Simulation summary

a neutral N atom interacting with a neutral Sc atom in vacuum (head-on impact, CM-frame energies, lowest electronic state obtained) was studied in scalar-relativistic CCSD(T) (remark: not checked against measurements; the basis may hold a barely bound electron too tightly), where its distance of closest approach at 300 eV equals 0.544 Å.
an isolated pair of neutral Mn and Pb atoms (lowest electronic state found, head-on collision, by centre-of-mass energy) was studied in scalar-relativistic r2SCAN (remark: not checked against measurements), where its distance of closest approach at 300 eV equals 0.896 Å, its distance of closest approach at 1000 eV equals 0.659 Å and its distance of closest approach at 3000 eV equals 0.4775 Å.
Within scalar-relativistic Hartree-Fock, an isolated pair of neutral Ca and Tc atoms (lowest electronic state found, head-on collision, by centre-of-mass energy) (remark: not checked against measurements) is found to have a distance of closest approach at 3 eV of 2.177 Å, a distance of closest approach at 10 eV of 1.655 Å, a distance of closest approach at 30 eV of 1.345 Å, a distance of closest approach at 100 eV of 1.045 Å, a distance of closest approach at 300 eV of 0.809 Å and a distance of closest approach at 1000 eV of 0.575 Å.
an isolated pair of neutral Se and Ba atoms (lowest electronic state found, head-on collision, by centre-of-mass energy) was studied in scalar-relativistic LDA (remark: not checked against measurements), where its distance of closest approach at 1 eV equals 1.970 Å, its distance of closest approach at 3 eV equals 1.902 Å, its distance of closest approach at 10 eV equals 1.742 Å, its distance of closest approach at 30 eV equals 1.511 Å, its distance of closest approach at 100 eV equals 1.211 Å and its distance of closest approach at 300 eV equals 0.933 Å.
Within scalar-relativistic Hartree-Fock, a neutral Ge atom interacting with a neutral Ir atom in vacuum (head-on impact, CM-frame energies, lowest electronic state obtained) (remark: not checked against measurements) is found to have a distance of closest approach at 1000 eV of 0.671 Å and a distance of closest approach at 3000 eV of 0.4967 Å.
Within scalar-relativistic Hartree-Fock, a neutral Sr atom interacting with a neutral Ir atom in vacuum (head-on impact, CM-frame energies, lowest electronic state obtained) (remark: not checked against measurements) is found to have a distance of closest approach at 300 eV of 0.950 Å, a distance of closest approach at 1000 eV of 0.708 Å and a distance of closest approach at 3000 eV of 0.519 Å.
a neutral Fe atom interacting with a neutral Ta atom in vacuum (head-on impact, CM-frame energies, lowest electronic state obtained) was studied in scalar-relativistic CCSD(T) (remark: not checked against measurements; lacks spin-orbit coupling, which matters here; less sure, as one determinant describes the pair poorly), where its distance of closest approach at 1 eV equals 1.594 Å and its distance of closest approach at 3 eV equals 1.525 Å.
a neutral Ag atom interacting with a neutral Ir atom in vacuum (head-on impact, CM-frame energies, lowest electronic state obtained) was studied in scalar-relativistic MP2 (remark: not checked against measurements), where its distance of closest approach at 300 eV equals 0.977 Å.
a neutral Cr atom interacting with a neutral Ir atom in vacuum (head-on impact, CM-frame energies, lowest electronic state obtained) was studied in scalar-relativistic MP2 (remark: not checked against measurements; lacks spin-orbit coupling, which matters here), where its distance of closest approach at 100 eV equals 1.052 Å.
Within scalar-relativistic PBE0, a neutral Cd atom interacting with a neutral Xe atom in vacuum (head-on impact, CM-frame energies, lowest electronic state obtained) (remark: not checked against measurements) is found to have a distance of closest approach at 1000 eV of 0.734 Å and a distance of closest approach at 3000 eV of 0.529 Å.
an isolated pair of neutral P and Cs atoms (lowest electronic state found, head-on collision, by centre-of-mass energy) was studied in scalar-relativistic ωB97M-V (remark: not checked against measurements), where its distance of closest approach at 1 eV equals 2.126 Å, its distance of closest approach at 3 eV equals 1.946 Å, its distance of closest approach at 10 eV equals 1.695 Å, its distance of closest approach at 30 eV equals 1.439 Å, its distance of closest approach at 100 eV equals 1.131 Å and its distance of closest approach at 300 eV equals 0.833 Å.
Within scalar-relativistic r2SCAN, a neutral He atom interacting with a neutral O atom in vacuum (head-on impact, CM-frame energies, lowest electronic state obtained) (remark: not checked against measurements) is found to have a distance of closest approach at 1 eV of 1.504 Å, a distance of closest approach at 3 eV of 0.971 Å, a distance of closest approach at 10 eV of 0.682 Å, a distance of closest approach at 30 eV of 0.526 Å, a distance of closest approach at 100 eV of 0.3703 Å and a distance of closest approach at 300 eV of 0.2401 Å.
an isolated pair of neutral C and Ni atoms (lowest electronic state found, head-on collision, by centre-of-mass energy) was studied in scalar-relativistic r2SCAN (remark: not checked against measurements), where its distance of closest approach at 1 eV equals 1.210 Å, its distance of closest approach at 3 eV equals 1.160 Å, its distance of closest approach at 10 eV equals 1.045 Å, its distance of closest approach at 30 eV equals 0.885 Å, its distance of closest approach at 100 eV equals 0.690 Å and its distance of closest approach at 300 eV equals 0.524 Å.
Within scalar-relativistic CCSD(T), a neutral Cu atom interacting with a neutral Ru atom in vacuum (head-on impact, CM-frame energies, lowest electronic state obtained) (remark: not checked against measurements) is found to have a distance of closest approach at 1 eV of 1.817 Å, a distance of closest approach at 3 eV of 1.710 Å, a distance of closest approach at 300 eV of 0.817 Å, a distance of closest approach at 1000 eV of 0.607 Å and a distance of closest approach at 3000 eV of 0.4339 Å.
a neutral N atom interacting with a neutral Ag atom in vacuum (head-on impact, CM-frame energies, lowest electronic state obtained) was studied in scalar-relativistic PBE0 (remark: not checked against measurements), where its distance of closest approach at 1 eV equals 1.585 Å, its distance of closest approach at 3 eV equals 1.475 Å, its distance of closest approach at 10 eV equals 1.288 Å, its distance of closest approach at 30 eV equals 1.077 Å, its distance of closest approach at 100 eV equals 0.835 Å and its distance of closest approach at 300 eV equals 0.637 Å.
Within scalar-relativistic ωB97M-V, a neutral B atom interacting with a neutral Cl atom in vacuum (head-on impact, CM-frame energies, lowest electronic state obtained) (remark: not checked against measurements) is found to have a distance of closest approach at 1 eV of 1.239 Å, a distance of closest approach at 3 eV of 1.197 Å, a distance of closest approach at 10 eV of 1.095 Å, a distance of closest approach at 30 eV of 0.940 Å, a distance of closest approach at 100 eV of 0.705 Å and a distance of closest approach at 300 eV of 0.4698 Å.
Within scalar-relativistic PBE0, a neutral S atom interacting with a neutral Tc atom in vacuum (head-on impact, CM-frame energies, lowest electronic state obtained) (remark: not checked against measurements) is found to have a distance of closest approach at 1 eV of 1.635 Å, a distance of closest approach at 3 eV of 1.576 Å, a distance of closest approach at 10 eV of 1.441 Å, a distance of closest approach at 30 eV of 1.255 Å, a distance of closest approach at 100 eV of 1.010 Å and a distance of closest approach at 300 eV of 0.783 Å.
Within scalar-relativistic ωB97M-V, a neutral Mg atom interacting with a neutral Al atom in vacuum (head-on impact, CM-frame energies, lowest electronic state obtained) (remark: not checked against measurements) is found to have a distance of closest approach at 1000 eV of 0.3558 Å and a distance of closest approach at 3000 eV of 0.2187 Å.
Within scalar-relativistic PBE0, a neutral Cl atom interacting with a neutral Rh atom in vacuum (head-on impact, CM-frame energies, lowest electronic state obtained) (remark: not checked against measurements) is found to have a distance of closest approach at 1 eV of 1.669 Å, a distance of closest approach at 3 eV of 1.599 Å, a distance of closest approach at 10 eV of 1.450 Å, a distance of closest approach at 30 eV of 1.252 Å, a distance of closest approach at 100 eV of 1.008 Å and a distance of closest approach at 300 eV of 0.793 Å.
an isolated pair of neutral Ar and Cd atoms (lowest electronic state found, head-on collision, by centre-of-mass energy) was studied in scalar-relativistic LDA (remark: not checked against measurements), where its distance of closest approach at 1 eV equals 2.327 Å, its distance of closest approach at 3 eV equals 2.012 Å, its distance of closest approach at 10 eV equals 1.673 Å, its distance of closest approach at 30 eV equals 1.378 Å, its distance of closest approach at 100 eV equals 1.063 Å and its distance of closest approach at 300 eV equals 0.814 Å.
Within scalar-relativistic CCSD(T), an isolated pair of neutral Ni and Ta atoms (lowest electronic state found, head-on collision, by centre-of-mass energy) (remark: not checked against measurements; lacks spin-orbit coupling, which matters here) is found to have a distance of closest approach at 1 eV of 1.687 Å, a distance of closest approach at 3 eV of 1.615 Å and a distance of closest approach at 10 eV of 1.456 Å.
Within scalar-relativistic PBE0, a neutral Mg atom interacting with a neutral Re atom in vacuum (head-on impact, CM-frame energies, lowest electronic state obtained) (remark: not checked against measurements; lacks spin-orbit coupling, which matters here) is found to have a distance of closest approach at 1 eV of 2.191 Å, a distance of closest approach at 3 eV of 1.948 Å, a distance of closest approach at 10 eV of 1.605 Å, a distance of closest approach at 30 eV of 1.311 Å and a distance of closest approach at 100 eV of 1.021 Å.
a neutral F atom interacting with a neutral Ca atom in vacuum (head-on impact, CM-frame energies, lowest electronic state obtained) was studied in scalar-relativistic MP2 (remark: not checked against measurements), where its distance of closest approach at 1 eV equals 1.389 Å, its distance of closest approach at 3 eV equals 1.338 Å, its distance of closest approach at 10 eV equals 1.210 Å, its distance of closest approach at 30 eV equals 1.007 Å, its distance of closest approach at 100 eV equals 0.766 Å and its distance of closest approach at 300 eV equals 0.575 Å.
an isolated pair of neutral Na and Sc atoms (lowest electronic state found, head-on collision, by centre-of-mass energy) was studied in scalar-relativistic Hartree-Fock (remark: not checked against measurements), where its distance of closest approach at 1000 eV equals 0.4098 Å and its distance of closest approach at 3000 eV equals 0.2506 Å.